When a Ga atom (with a share of the trapped electrons; neighbours O at 1.86, 1.87 and 1.88 Å; nearest metal Zn at 2.54 Å; 1.76 Å from the defect) at an O vacancy (charge 0; the missing O was bonded to 2 Ga and 1 Zn; nearest metals Zn at 1.6 Å, Ga at 1.8 Å, Ga at 1.8 Å, Zn at 3.2 Å and In at 3.4 Å) in amorphous phase of InGaZnO$_4$ (270 K/ps quench) is calculated with HSE06 ΔSCF on r2SCAN geometries (remark: not checked against measurements; a learned potential made the glass), the ΔBE(Ga 2p) relative to the Ga mean in the defect-free film is -0.25 eV. We ran r2SCAN ΔSCF on a Ga atom (with a share of the trapped electrons; neighbours O at 1.85, 1.90, 2.04 and 2.31 Å; nearest metal Ga at 2.46 Å; 1.59 Å from the defect) at an O vacancy (charge 0; the missing O was bonded to 3 Ga; nearest metals Ga at 1.5 Å, Ga at 1.6 Å, Ga at 2.2 Å, Ga at 3.5 Å and Ga at 3.9 Å) in a-InGaO (In:Ga = 1:5) (remark: not checked against measurements; a learned potential made the glass) and found that its ΔBE(Ga 2p) relative to the Ga mean in the defect-free film is -0.59 eV. When a Ga atom (neighbours O at 1.90, 1.95, 1.98 and 2.03 Å; H at 1.69 Å; nearest metal Zn at 2.82 Å; 1.69 Å from the defect) at an O vacancy holding one H (charge -1; as H on metal; the missing O was bonded to 1 Ga and 3 Zn; nearest metals Ga at 1.6 Å, Zn at 1.6 Å, Ga at 2.0 Å, Ga at 3.2 Å and Ga at 3.3 Å) in amorphous In-Ga-Zn-O (In:Ga:Zn = 1:3:2) is calculated with LAK ΔSCF on r2SCAN geometries (remark: not checked against measurements; a learned potential made the glass; it may ionize in a larger cell; metals trap two of the electrons, and in HSE06 such forms are almost never as stable as charge +1; without the cell's charged background, about 0.2 eV higher per unit of positive charge), the ΔBE(Ga 2p) relative to the Ga mean in the defect-free film is 0.03 eV. When the complex formed by an interstitial H atom and a C-for-O substitution in beta-Ga$_2$O$_3$ (charge +1, on the O site with 3 Ga at 1.84 to 1.94 Å, atom: Ga with 5 O at 1.95 to 2.23 Å and 1 C at 1.98 Å, 2.0 Å from the defect) is calculated with r2SCAN ΔSCF (remark: such values missed their lab check, which had only other elements), the Ga 2p core-level shift relative to the same site in the perfect crystal is -0.17 eV, the Ga 2p core-level binding energy shift relative to the average over Ga sites in the perfect crystal is -0.22 eV, the initial-state contribution to the Ga 2p core-level shift relative to the same site in the perfect crystal is 0.06 eV and the screening contribution to the Ga 2p binding-energy shift with respect to the corresponding site in the pristine crystal is -0.23 eV.